DFT results

| Formula | System | Functional | Remark | Electron barrier with polarization pointing away from the electrode minus that with it pointing toward the electrode [eV] |
|---|---|---|---|---|
| shorted FeCAP made of (111)-oriented Pca21 HfO2 and Ru(0001) electrodes | 6 cation planes thick, hcp Ru strained to fit the film, abrupt single-domain model, polarization counted from cubic fluorite, with 1/2 O removed and 1/2 N added for each outermost cation at its top interface, at the top electrode | RPBE on r2SCAN+rVV10 geometries | the same calculation in r2SCAN+rVV10 missed its lab check; includes any change in the interface's bonding | 0.10 |
| shorted FeCAP made of (001)-oriented Pca21 Hf0.5Zr0.5O2 and Mo(110) electrodes | 8 cation planes thick, ordered alloy, bcc Mo strained to fit the film, abrupt single-domain model, polarization counted from cubic fluorite, with 1/6 O removed for each outermost cation at its top interface, at the top electrode | PBEsol with a finer k-mesh on r2SCAN+rVV10 geometries | the same calculation in r2SCAN+rVV10 missed its lab check; includes any change in the interface's bonding | -0.02 |